WS2, nanosheet, -1% equibiaxial in-plane strain / hybrid DFT (HSE06) / electron affinity 3.77 eV
Ti12In2GaSn [P-6m2] / DFT (r2SCAN) / formation energy -0.26 eV per atom
Na2SrSnO4 [P-6m2], +0.8% uniaxial strain along [0001] / HSE06@PBE / calculated band gap 1.73 eV
TiWO5 [I4mm], using the SnWO5 cell parameters / DFT-PBE (remark: doubtful) / hole mass (harmonic mean over directions) 1.552 m_e
W2MoCrN4 [P3m1] / PET-OMat-S (machine-learned potential) / volume 9.8 Å³ per atom
KO [P-62m] / HSE06@PBE / calculated band gap 4.22 eV
ZnGeBr6, nanosheet / DFT (LDA) / ionization potential 6.96 eV
Ta2O5 [Cmmm], +1.6% uniaxial strain along [100], other dimensions held / DFT-PBE / hole mass (harmonic mean over directions) 2.156 m_e
GaTe, nanosheet, +3% equibiaxial in-plane strain / DFT-PBE (remark: without LO-TO splitting) / highest zone-center phonon frequency 268 cm⁻¹
Li4Ti2SiGeO10 [P-4m2] / MACE-MPA-0 (machine-learned potential) / volume 10.9 Å³ per atom
Ti2NbVSi8 [C222], under +4.5% shear between [010] and [100] / DFT-PBEsol / density of states within about 0.4 eV of the Fermi level 0.319 states/eV per atom / energy relative to the unstrained cell 8.146 meV/atom / shear stress 4.259 GPa
Cs2SnCdCl6 [P4/mmm], using the Cs2SnGeCl6 cell parameters / DFT-PBEsol / mean distance to the nearest neighbour 2.848 Å / mean distance from the Cd site to its 6 nearest neighbours 2.643 Å
CaZn3S4 [P3m1] / DFT-PBEsol / mean electron effective mass 0.19 electron masses
LaFe2CoSi2 [P6/mmm] / DFT-PBE / largest spin moment on one atom 0.710 μB
CsCdBr3 [P63/mmc], +1% uniaxial strain along [0001] / PBE+D3(BJ) / energy relative to the unstrained cell 0.309 meV/atom / uniaxial stress, positive in tension 0.297 GPa
Sc2AlN3 [I4/mmm], +1.2% biaxial strain in the (110) plane / DFT-PBE / volume 10.8 Å³ per atom